Crystal; Symmetry; System; Method; Remark; Theoretical band gap [eV]
C2OTi4 (001) surface; C2/m; 13.9 Å film; PBEsol; -; 0.00
Ge8S5Se2Te; Cm; -; B3PW91; doubtful; 1.17